First-principles data

1. bare (100)-oriented TiN surface, one impact of a neutral 5 eV O atom, perpendicular impact, aimed 1.08 Å laterally from a surface N at the very top and 1.12 Å from a Ti atom 0.2 Å beneath the top, 0 K slab, at the instant of greatest force on the projectile: r²SCAN molecular dynamics (remark: the total energy wasn't well conserved; one trajectory, not a mean) E_kin of the projectile 1.67 eV